Compound, Symmetry, Method, Remark, "Mixing enthalpy (reference states: Hf and Ti, both in space group P63/mmc) [meV/atom]"
orthorhombic ordered Hf0.25Ti0.75, No. 44, WC, doubtful: it includes the strain energy of another functional's geometry, 35.26
HfTi, C2/m, GGA-PBEsol, doubtful: it includes the strain energy of another functional's geometry, 32.82